Calculations on BaCaHfZrO6 (No. 82) (-1% equibiaxial strain in (100)) with MACE-MPA-0 (machine-learned potential) yield an E_strain of 2.850 meV per atom and an average in-plane normal stress (+ tensile, − compressive) of -3.258 GPa.